Computed values

formula & symmetry & case & method & remark & result \\
\hline
Pd4BC & #97 & - & PET-OMat-S (machine-learned potential) & - & V/N 12 A^3/atom \\
Al5PAs4 & #82 & - & HSE06@PBE & - & calculated E_g (direct) 2.550 eV \\
Pt4S2Se3Te3 & #156 & - & vdW-DF-cx & - & density of electronic states g(E) within roughly 0.4 eV on either side of the Fermi level 0.347 states/eV per atom \\
WTe3O12 & #25 & - & rVV10 & doubtful & density of electronic states g(E) within roughly 0.4 eV on either side of the Fermi level 0.260 states/eV per atom \\
Mg2Sn2GeO8 & #12 & - & DFT-r2SCAN & - & V/N 12 A^3/atom \\
VTiCN & P4/mmm & - & DFT-r2SCAN & doubtful: it includes the strain energy of another functional's geometry & enthalpy of formation -1.2 eV per atom \\
Ge3Si3N8 & #44 & (001) in-plane biaxial strain of -2% & DFT-PBE & - & unit-cell parameter a 5.566 Å; length of lattice vector b 5.589 Å; unit-cell parameter c 8.177 Å; density 5.408 g/cm³; mean nearest-neighbour (NN) spacing 1.854 Å; d_min(Ge–first shell) 1.854 Å \\
InSn & #21 & - & DFT-PBEsol & - & density of electronic states g(E) within roughly 0.2 eV on either side of the Fermi level 0.496 states/eV per atom \\